LDA on rescaled PBEsol geometries run on copper (Fm-3m), [11-2]-oriented open step edge on the (111) face, unreconstructed, one layer high, from the vicinal (132) surface with terraces 5.0 Å wide (remark: such dipoles came out smaller than the few measured ones) finished: electric dipole moment of one repeat length of step (positive for work function change ΔΦ < 0) = 0.244 D